Computed values

According to HSE06, interstitial H near the interfaces of the ZrO$_{2}$/SiO$_{2}$ stack on Si(001) (2.1 Å into the amorphous SiO2 from interface 2, the first interface of SiO2 with ZrO2, bonded to 1 O at charge +1, bonded to 1 Zr at charge -1) (remark: one site in one model) has a net spin magnetic moment in charge state -1 of 0.00 μ_B, a H–Zr bond length, the shortest bond of the H atom, in charge state -1 of 1.834 Å and a Q(H) from IAO analysis, charge state -1 of -0.28 e.